Simulation summary

HSE06 run on hcp Ag (space group P63/mmc), +0.75% shear strain between [11-20] and [0001] finished: lowest zone-centre optic mode frequency (negative when imaginary) = 69.66 cm^-1
rVV10 run on HfMo2O8 (hafnium molybdate) (space group P-3m1) (remark: doubtful: it relaxed to a cell whose proportions differ from the given one's by over 8%) finished: lowest zone-centre optic mode frequency (negative when imaginary) = 19.64 cm^-1
PET-OMat-S (machine-learned potential) run on Nb2Mn (space group I4/mmm) finished: lowest zone-centre optic mode frequency (negative when imaginary) = 180.5 cm^-1
PBEsol run on Al2Se5 (space group I4/m), +2% strain along [100], no Poisson relaxation finished: lowest zone-centre optic mode frequency (negative when imaginary) = 97.67 cm^-1, average ε_∞ = 9.892, long-wavelength refractive index n_∞ averaged over polarisation directions = 3.145